Calculated properties

Task: estimate the r2SCAN on r2SCAN+rVV10 geometries result for the reaction Si-O + H2 → Si-H + H-O of one molecule with one Si-O bond in hybrid organosilica glass (SiCOH) with CH2 substituted for one in four bridging oxygens (simulation cell Si32C16O48H32) (single site chosen for a low-energy transition state: bond length 1.63 Å, Si under attack with 3 O and 1 C neighbors, departing O with 2 Si neighbors and a bond angle of 127°) (remark: the same calculation in r2SCAN+rVV10 missed its lab check on reaction energies; the glass is a bond-switching model).
Answer: overall reaction energy from the free gas molecule and guest-free glass to the product (negative if downhill) 1.77 eV

Q: What does ωB97X-D3(BJ) give for gaseous MgH(iPr) (name: hydrido(isopropyl)magnesium)?
A: The magnesium–hydrogen distance (centre to ligand) is 1.709 angstrom, the magnesium–carbon distance (centre to ligand) is 2.103 angstrom and the C–Mg–H valence angle is 179 deg.

Q: What does DD-PBE0 on HSE06 geometries give for nickel substituting for hafnium in baddeleyite-type hafnium(IV) oxide (charge 0, spin 1, about C1 symmetry, nucleus: O with 3 Hf at 2.04 to 2.18 Å, 4.02 Å from the atom with the most spin) (remark: the ground state is unsure)?
A: The ¹⁷O A_iso is -4.91 MHz, the anisotropic part b of the ¹⁷O hyperfine interaction (A∥ = a_iso + 2b) is -4.15 MHz, the ¹⁷O C_Q is 1.27 MHz and the spin-up minus spin-down electron count in the atom's Voronoi cell is 0.045 electrons.

Task: estimate the r2SCAN-D4//ωB97X-D3(BJ) result for the reactant complex of the gas-phase abstraction Ir(EtCp)(chd) + H → Ir(cyclo[CH2CHCHCHCHCH])(EtCp) + H2 (doublet; chd: 1,3-cyclohexadiene) (remark: not checked against measurements).
Answer: enthalpy change from the free reactants at 298 K -124.1 kJ/mol

Task: estimate the r²SCAN result for an In atom (with a share of the trapped electrons; neighbours O at 2.08, 2.16 and 2.20 Å; nearest metal Zn at 2.57 Å; 4.0 Å from the defect) at interstitial H (charge -1; as a hydroxyl; nearest metals Zn at 2.2 Å, Zn at 2.3 Å, Zn at 2.4 Å, Zn at 2.6 Å and In at 2.8 Å) in a-InZnO (In:Zn = 1:3) (remark: such values missed their lab check, which had only other elements; a learned potential made the glass; it may ionize in a larger cell; metals trap two of the electrons, and in HSE06 such forms are almost never as stable as charge +1).
Answer: ¹¹⁵In NMR quadrupolar coupling parameter C_Q -392 MHz and asymmetry η_Q of the quadrupole coupling tensor 0.61

Task: estimate the rev-vdW-DF2 result for the band of the rock of CH3 bonded to Si (the 2nd highest in wavenumber of 4 such; one mode per cell) at the reacting site after the step O-H* + SiMe3Cl → O-SiMe2Cl* + CH4 on α-cristobalite SiO2(101) surface with 4.9 single silanol groups per nm² (1.6 nm² surface cell) (remark: such values missed their lab check in r2SCAN+rVV10; the product may have lower forms).
Answer: ν̃_harm 815 1/cm

Q: What does RPBE//rev-vdW-DF2 give for the dissociation of adsorbed MoO2Cl2 into adsorbed MoOCl2 and O on H-precovered Mo(321) (10.8 H atoms per nm²) (supercell area of 1.11 nm²) (remark: the layer rearranges into a higher form than its reference, and a lower one may exist)?
A: The TS energy vs. gas-phase reactant is -1.76 eV and the E_TS(covered) − E_TS(clean), both relative to the gas phase is 2.09 eV.

Q: What does ωB97M(2)//PBE0-D3(BJ) give for the gas-phase reaction Sb(OtBu)3 + NH3 → Sb(NH2)(OtBu)2 + tBuOH (remark: not checked against measurements; the barrier from the reactants' complex may be much higher)?
A: The enthalpy of activation at 298 K (one step, relative to separated reactants) is 58.6 kJ/mol.

Task: estimate the r²SCAN result for an ordered alloy with Ge on 1 of 8 Si sites in Si in Fd-3m (neutral Si7Ge cell of symmetry P-43m, in tension along [111], other stresses relaxed) (remark: on a coarse k-mesh that may miss the band edges).
Answer: energy gap E_g at the strain where the r2SCAN stress is largest (top of the filled states to bottom of the empty states, vanishing if the solute adds free electrons or holes) 0.00 eV

Q: What does optB88-vdW//rev-vdW-DF2 give for the decomposition of adsorbed Mo(HCl)(NH2)Cl to adsorbed Mo(NH2)Cl and HCl over the Mo/N-terminated (001) surface of β-Mo2N (remark: the same calculation in rev-vdW-DF2 missed its lab check; only an estimate, as no saddle converged)?
A: The activation energy from the adsorbed reactant is 0.19 eV.

Task: estimate the RPBE//rev-vdW-DF2 result for CH3N(C)CHCN(CH2)CH3* → CH3N(C)CHCN(CH)CH3* + H* on Co(0001).
Answer: activation energy from the adsorbed reactant 0.57 eV

Q: What does r2SCAN ΔSCF on r2SCAN+rVV10 geometries give for an F atom (bonded to C; one of 6 alike) of intact adsorbed hexafluoroacetylacetone (enol) on bare TiN(100) (coverage 0.86 per nm²) (remark: its lab check passed, but had no case like this; at best metastable, as a reacted form is lower)?
A: The binding energy E_b of the fluorine 1s level with respect to the Fermi energy after calibration to one experimental line is 688.14 eV.

Task: estimate the HSE06 on r2SCAN+rVV10 geometries result for perovskite BaTiO3 ((001) film at -3% biaxial strain, space group P4mm) (remark: not checked against measurements).
Answer: calculated band gap 3.41 eV

Q: What does r²SCAN give for the oxygen self-interstitial in cubic yttrium sesquioxide (charge +2, atom: O with 2 O at 1.47 to 1.48 Å and 3 Y at 2.32 to 2.85 Å, part of the defect)?
A: The ground-state partial charge on oxygen from Bader analysis is -0.25 e.

Task: estimate the r2SCAN-D4//PBE0-D3(BJ) result for the gas-phase reaction TiF4 + SiH4 → TiHF3 + SiH3F (remark: not checked against measurements).
Answer: enthalpy change of the reaction at 298 K 91.7 kJ/mol

Q: What does HSE06 on r2SCAN+rVV10 geometries give for (Y, Nb)-codoped t-Hf0.5Zr0.5O2 (P42/nmc) with dopants on 12.5% and 12.5% of cation sites, respectively (zero pressure, one Hf12Zr12Y4Nb4O64 SQS) (remark: the same calculation in r2SCAN+rVV10 missed its lab check)?
A: The E − E_Pca2_1 is -9.5 meV per formula unit.

Task: estimate the r²SCAN result for an O atom (bonded to 2 In, 1 Ga and 1 Zn; 3.30 Å from the defect) at an O vacancy holding one H (charge +1; as H on metal; the missing O was bonded to 3 In; nearest metals In at 2.0 Å, In at 2.2 Å, In at 2.2 Å, Ga at 3.0 Å and Zn at 3.1 Å) in a-InGaZnO (In:Ga:Zn = 4:2:3) (remark: not checked against measurements; a learned potential made the glass; without the cell's charged background, about 0.2 eV higher per unit of positive charge; with the core hole its sign may differ).
Answer: initial-state ΔBE(O 1s) vs. the O mean in the defect-free film 0.03 eV and change in the atom's initial-state O 1s binding energy on introducing the defect 0.14 eV

Q: What does r²SCAN give for an In atom (bonded to 6 O; 2.70 Å from the defect) at an O vacancy holding two H (charge +2; as one H on metal and a hydroxyl; the missing O was bonded to 1 In, 1 Ga and 1 Zn; nearest metals Zn at 1.7 Å, Ga at 2.0 Å, In at 2.8 Å, Zn at 3.3 Å and Zn at 3.3 Å) in a-InGaZnO (In:Ga:Zn = 5:1:6) (remark: not checked against measurements; a learned potential made the glass; without the cell's charged background, about 0.2 eV higher per unit of positive charge; with the core hole its sign may differ)?
A: The initial-state ΔBE(In 1s) vs. the In mean in the defect-free film is -0.35 eV and the change in the atom's initial-state In 1s binding energy on introducing the defect is 0.00 eV.

Q: What does rev-vdW-DF2 give for the reaction Al(Me-amd)(CH3)2* → Al(CH3)2* + Me-amd* on Al-terminated RuAl(100) (Me-amd: N,N'-dimethylacetamidinate) (remark: this method missed its lab check)?
A: The activation energy from the adsorbed reactant is 0.80 eV and the TS energy vs. gas-phase reactant is -1.08 eV.

Q: What does r2SCAN+rVV10 give for Al substituting for Sc at the coincidence interface of Al3Sc(111) with two sheets of graphene (antisite coverage 1 atom per 0.87 nm², 3 surface cells matched to 16, twisted by 30°, graphene lattice strained 1.8% and 1.8%) (remark: not checked against measurements; an idealized interface, with no sites tried inside the graphene)?
A: The ΔE_seg^s, bulk Al3Sc substitutional site → Al3Sc fracture surface, antisite atom (negative if segregation is favored) is -0.93 eV.

Q: What does r²SCAN give for polar orthorhombic (Pca21) Hf0.5Zr0.5O2 with Si on 6.25% of the cation sites ((001) film at -3% biaxial strain, one quasi-random Hf15Zr15Si2O64 cell, uniform polarization reversal with the polar and spacer layers swapping roles) (remark: not checked against measurements)?
A: The ferroelectric switching barrier is 68.9 meV per formula unit, the energy difference between the reversed and initial states at fixed dopant positions is 3.0 meV per formula unit and the P_s along c (ΔP/2) is 54.9 μC cm⁻².

Task: estimate the DD-PBE0 on HSE06 geometries result for the oxygen self-interstitial neighboring aluminum substituting for gallium in beta-gallium sesquioxide (charge state +1, total spin 1/2, Ga site with CN = 6 (avg. Ga–O 2.00 Å), point group ≈ C1).
Answer: net spin magnetization summed over all Al sites 0.00 electrons, net spin magnetization summed over all Ga sites -0.01 electrons and net spin magnetization summed over all O sites 1.01 electrons

Task: estimate the ωB97M-V//ωB97X-D3(BJ) result for gas-phase elimination of atomic oxygen from P(O)H2⁺ yielding PH2⁺ (remark: not checked against measurements).
Answer: energy of dissociation at 0 K 5.41 eV

Task: estimate the HSE result for interstitial Pt in wurtzite GaN in P63mc (net spin 0 μB at charge +2 and 1 μB at charge +1).
Answer: charge-state transition level (2+/+) referenced to the VBM 0.74 eV and charge-state transition level (2+/+) under the CBM 2.48 eV

Q: What does optB88-vdW//rev-vdW-DF2 give for the reaction between surface-bound Al(CH3) and H that leaves Al and CH4 adsorbed on the (211) plane of rhodium (remark: the same calculation in rev-vdW-DF2 missed its lab check)?
A: The reaction barrier referenced to the separately adsorbed reactants is 1.21 eV.

Q: What does BEEF-vdW on rescaled rev-vdW-DF2 geometries give for P in place of one W atom 1.2 Å below the Si-terminated tetragonal WSi2(112) surface (P relaxes off the site) (remark: the same calculation in rev-vdW-DF2 missed its lab check on pure metals)?
A: The energy change on replacing one tungsten atom with phosphorus drawn from gaseous PH3 less 3/2 H2, the removed atom going to solid tungsten is 1.67 eV and the E_segr from a like site at 5.1 Å depth to this site (negative if exothermic) is -2.21 eV.

Q: What does r²SCAN give for an O atom (bonded to 3 In at 2.08 to 2.17 Å) in amorphous In-Ga-Zn oxide (In:Ga:Zn = 4:1:1) (defect-free, quenched sample 2) (remark: such values missed their lab check; a learned potential made the glass)?
A: The ¹⁷O quadrupole coupling constant (C_Q) is 3.33 MHz and the asymmetry η_Q of the quadrupole coupling tensor is 0.69.

Q: What does r²SCAN give for an O atom (bonded to 1 In, 2 Ga and 1 Zn at 1.87 to 2.43 Å) in a-InGaZnO (In:Ga:Zn = 2:2:1) (no defects, quench #6) (remark: such values missed their lab check; a learned potential made the glass; the sign means little, as η is near 1)?
A: The ¹⁷O quadrupole coupling constant (C_Q) is -3.39 MHz and the asymmetry η_Q of the quadrupole coupling tensor is 0.95.

Q: What does r2SCAN-D4//ωB97X-D3(BJ) give for the electron-induced dipolar dissociation of gaseous ReH3 into H⁻ and ReH2⁺ (remark: not checked against measurements; a ground state's spin is unsure)?
A: The thermochemical onset at 0 K is 9.55 eV.

Q: What does r2SCAN-D4//ωB97X-D3(BJ) give for Pt(CH3)2(CO)2 + HCl → PtH(CH3)2Cl(CO)2 (gas phase, oxidative addition) (remark: the same calculation in ωB97M-V missed its lab check on transition metals' reaction enthalpies; the path may end in a higher isomer of the product)?
A: The ΔH of reaction at 298 K is 15.8 kJ/mol.

Task: estimate the PBEsol + Boltzmann transport result for L12-ordered Au3Cu (remark: the same calculation in r2SCAN missed its lab check).
Answer: electron mean free path λ at 295 K, from the ρλ product and the phonon-limited resistivity 22.5 nm and electronic mean free path at 295 K, weighted by contribution to the current 25.4 nm

Task: estimate the HSE06 ΔSCF on r2SCAN+rVV10 geometries result for a surface Zn atom (bonded to 5 O; 1.2 Å below the adsorbate-free surface's top heavy atom; one of 2 alike) beside reacted H2S (split into SH (on Zn) and H (on O)) on hydroxylated wurtzite ZnO(0001) with a bridging OH density of 5.6 × 10¹⁴ cm⁻² (adsorbed at an areal density of 0.92/nm²) (remark: its lab check passed, but had no case like this; the slab has an unscreened polarization field; the slab's own field lowers the top's lines by roughly 0.2 eV against the substrate's; other products may be lower).
Answer: ΔBE(Zn 2p3/2) vs. the substrate peak 0.27 eV